Calculated properties

HISS gives the (10-10) surface of InAl2C [P63/mmc] (10.8 Å film) a calculated VBM–CBM gap of 0.00 eV.
r2SCAN gives the (11-20) surface of Sc4Pt2AgZn [R-3m] (11.6 Å film) a calculated VBM–CBM gap of 0.00 eV.
HSE06 gives the tetragonal intermetallic MgGa2Al2 (100) surface [I4/mmm] (4.1 Å film) a calculated VBM–CBM gap of 0.00 eV.
r2SCAN+D3(BJ) predicts that W3Mo2S7Se3 [Cm] has a calculated VBM–CBM gap of 1.04 eV.
MS-PBEl predicts that the (100) surface of NiBi [Cmcm] (3.7 Å film) has a calculated VBM–CBM gap of 0.00 eV. In experiments on bulk NiBi (B8_1, P63/mmc), the band gap is 0 eV (a metal, no gap).
HSE06 gives the (010) surface of Ag5BiTe6 [C2/m] (18.6 Å film) a calculated VBM–CBM gap of 0.00 eV.
LDA gives the (101) face of tetragonal zirconium manganese antimonide (Zr5MnSb2) [I4/mcm] (12.2 Å film) a calculated VBM–CBM gap of 0.00 eV.
HSE06 gives the monoclinic intermetallic La4Ir2Rh (110) surface [C2/m] (12.2 Å film) a calculated VBM–CBM gap of 0.00 eV.
HSE06 gives MgBeCd4Zn2Te8 [Cm] a calculated VBM–CBM gap of 1.86 eV.
r2SCAN+SOC predicts that the (100) face of monoclinic palladium selenide (Pd5Se) [C2/m] (15.4 Å film) has a calculated VBM–CBM gap of 0.00 eV.
HSE06 gives a (001) film of Ba4InO (about 9 Å thick (on the ordered crystal's own axes), with Ca for the outermost Ba) a calculated VBM–CBM gap of 0.00 eV.
SG4 predicts that an ultrathin sheet of monoclinic sodium tantalum bromide (NaTaBr6) [C2/m] (1 layer) has a calculated VBM–CBM gap of 2.01 eV.
r2SCAN+SOC gives the (11-20) surface of TaWCN [P-6m2] (5.8 Å film) a calculated VBM–CBM gap of 0.00 eV.
r2SCAN+D3(BJ) gives Zr3NbSe8 [R-3m] a calculated VBM–CBM gap of 0.00 eV.
rVV10 predicts that an ultrathin sheet of tetragonal hafnium selenide (Hf3Se2) [I4/mmm] (2 layers) has a calculated VBM–CBM gap of 0.00 eV.
r2SCAN+D3(BJ) gives the trigonal InAl3PAs3 (11-20) surface [P3m1] (8.1 Å film) a calculated VBM–CBM gap of 1.96 eV.
r2SCAN gives monoclinic zirconium chloride [P2/c] a calculated VBM–CBM gap of 4.01 eV.
PBEsol predicts that a (10-10) thin film of intermetallic Au5Ag (about 9 Å thick ({11-20} on the underlying hexagonal axes), with Ni for the outermost Au) has a calculated VBM–CBM gap of 0.00 eV.
HSE06 predicts that triclinic Zn2Cd3HgS4Se2 [P1] has a calculated VBM–CBM gap of 1.74 eV.
HSE06 gives the (010) surface of Cd3HgSe4 [Pmc21] (14.9 Å film) a calculated VBM–CBM gap of 1.54 eV.
r2SCAN+D3(BJ) gives the monoclinic calcium orthosilicate (001) surface [C2/c] (8.9 Å film) a calculated VBM–CBM gap of 4.63 eV.
r2SCAN predicts that orthorhombic intermetallic Ti6CrIr5 [Cmmm] has a calculated VBM–CBM gap of 0.00 eV.
HISS predicts that the (10-11) face of rhombohedral titanium gold carbide (Ti2Au2C) [R-3m] (7.9 Å film) has a calculated VBM–CBM gap of 0.00 eV.
HSEsol gives tetragonal lanthanum zirconium titanium silicide (La2ZrTiSi2) [P-4m2] a calculated VBM–CBM gap of 0.00 eV.